Q: What does r2SCAN on HSE06 geometries give for W on Si's site in 4H-SiC (space group P63mc) (4H polytype, charge 0, spin 1, on the quasi-cubic site of Si, about C3v symmetry, nucleus: C with 3 Si at 1.86 to 1.87 Å and 1 W at 2.02 Å, 2.02 Å from the atom with the most spin, mean of 3 alike) (remark: in a test radical the isotropic part was over 25% off the all-electron value)?
A: The ¹³C isotropic hyperfine parameter a_iso is -8.43 MHz and the dipolar part of the ¹³C hyperfine interaction, (A∥ − A_iso)/2 is 0.62 MHz.